Simulation summary

1. Hg5S3SeTe (space group R3m): GGA-PBE atomic volume 29.7 Å³ per atom
2. Pb3HgS2Se2 (space group Cm): DFT-LDA calculated electronic band gap 0.36 eV